Simulation summary

According to r2SCAN, Ca2CuO6Ru (No. 14) has a convex hull distance ΔE_hull of 31 meV atom⁻¹, a cohesive energy of 5.07 eV per atom and a crystal density of 5.11 g cm⁻³. At the r2SCAN level, Mo2O8RbTl (No. 164) shows a convex hull distance ΔE_hull of 17 meV atom⁻¹, a cohesive energy of 4.95 eV per atom, a crystal density of 4.33 g cm⁻³ and a formation enthalpy with spin-orbit coupling of -1.871 eV per atom. At the r²SCAN+rVV10 level, C12H12CoN8 (P21/c) shows a convex hull distance ΔE_hull of 241 meV atom⁻¹, a cohesive energy of 4.92 eV per atom and a crystal density of 1.82 g cm⁻³. At the r2SCAN level, Ag5Bi2F12 (No. 12) shows a convex hull distance ΔE_hull of 78 meV atom⁻¹, a cohesive energy of 3.28 eV per atom, a crystal density of 7.21 g cm⁻³ and a formation enthalpy with spin-orbit coupling of -1.663 eV per atom.